Task: estimate the rev-vdW-DF2 result for an ordered monolayer of the phosphonic acid C6H7O3P (R-PO(OH)2 → RPO3* + H2, R = phenyl) on bare Al(111) surface (remark: not checked against measurements; a thicker slab binds a little more weakly; a small difference, which magnifies errors).
Answer: reaction energy per added molecule (on going from 3.63 to 4.15 per nm², negative if favourable) -3.7 eV

Q: What does rev-vdW-DF2 give for an ordered monolayer of the phosphonic acid C12H24F3O3P (R-PO(OH)2 → RPO3H* + ½ H2, R = 12,12,12-trifluorododecyl) on bare Ta(110) surface (remark: not checked against measurements; a small difference, which magnifies errors)?
A: The reaction energy per added molecule (on going from 3.26 to 3.72 per nm², negative if favourable) is -2.1 eV and the reaction energy per added molecule (on going from 3.72 to 4.35 per nm², negative if favourable) is -3.8 eV.

Task: estimate the BEEF-vdW on rev-vdW-DF2 geometries result for an ordered monolayer of the sulfonic acid C6H6O3S (R-SO3H → RSO3* + ½ H2, R = phenyl) on bare Ni(111) (remark: not checked against measurements; a small difference, which magnifies errors).
Answer: reaction energy per added molecule (on going from 3.21 to 3.85 per nm², negative if favourable) -0.9 eV and reaction energy per added molecule (on going from 3.85 to 4.81 per nm², negative if favourable) 0.0 eV

Q: What does rev-vdW-DF2 give for an ordered monolayer of the carboxylic acid C13H26O2 (R-COOH → RCOO* + ½ H2, R = dodecyl) on bare Nb(110) surface (remark: not checked against measurements; a small difference, which magnifies errors; at one density or more, a carboxylate has bent over, and binds through its carbon too)?
A: The reaction energy per added molecule (on going from 3.72 to 4.34 per nm², negative if favourable) is -3.3 eV and the reaction energy per added molecule (on going from 4.34 to 5.21 per nm², negative if favourable) is -2.8 eV.

Q: What does optB88-vdW on rev-vdW-DF2 geometries give for an ordered monolayer of the sulfonic acid C10H5F17O3S (R-SO3H → RSO3* + ½ H2, R = 1H,1H,2H,2H-perfluorodecyl) on bare Au(111) (remark: not checked against measurements; without the herringbone reconstruction; a small difference, which magnifies errors)?
A: The reaction energy per added molecule (on going from 2.29 to 2.75 per nm², negative if favourable) is -2.4 eV and the reaction energy per added molecule (on going from 2.75 to 3.43 per nm², negative if favourable) is -1.9 eV.